[DFT-r2SCAN] AsGaIn2P2 (space group No. 156): single-crystal elastic constant C33 = 141.4 GPa, single-crystal elastic constant C44 = 31.85 GPa, Poisson's ratio (Voigt–Reuss–Hill average) = 0.273, empirical-model Hv = 5.541 GPa, polycrystalline longitudinal elastic wave velocity v_l = 4.911 km/s, polycrystalline shear wave velocity = 2.743 km/s